Simulation summary

Within PET-OMat-S (machine-learned potential), DyNi2Si2 [I4/mmm, no. 139] is found to have an E_form of -0.86 eV atom⁻¹.